DFT results

VSn2PtS8 [P2/m], -3.6% uniaxial strain along [100], other dimensions held | HSE (remark: doubtful: the cells may be in different spin or electronic states, so their differences needn't come from the stated change) | magnetic moment 0.08 μB per atom
MgCdAgInS4 [No. 8], +3.6% shear strain between [001] and [010] | LDA (VWN) | computed minimum vertical band gap 0.274 eV
ZrNbCN [No. 51] | HSE | D(E) averaged from about 0.2 eV below to about 0.2 eV above E_F 0.160 states/eV per atom
Nb2Co5NiAl4 [No. 139] | OFR2 | E_form -0.46 eV atom⁻¹
Mg4NiO5 [No. 12], spins up-up-down | GGA-PBEsol | magnetic moment 0.07 μB per atom
W2CrMn [Fm-3m] | AM05 | D(E) averaged from about 0.2 eV below to about 0.2 eV above E_F 0.842 states/eV per atom | avg. Fermi velocity v_F 3.223 10⁵ m/s | modulus of rigidity (Hill average) 130.3 GPa | modulus of elasticity (Hill average) 343.2 GPa | C11 499.6 GPa | C12 219.1 GPa
Hf2ZrNi4As4 [No. 121], on the lattice of Hf2ZrNi4Sb4 | r²SCAN | mean NN distance 2.574 Å | mean bond length between the As site and its 4 nearest neighbours 2.611 Å
Pt2In [No. 194] | AM05 (remark: doubtful: it includes the strain energy of another functional's geometry) | E_form -0.33 eV atom⁻¹